{"compound": "the hcp Ru(0001) / 7 S atoms per nm² / hcp Ru(0001) junction", "system": "listed from the bottom up, close-packed rows parallel", "method": "r²SCAN", "remark": "an idealized interface; a lower structure may exist", "net Bader charge per area of the S [e/nm²]": -3.8}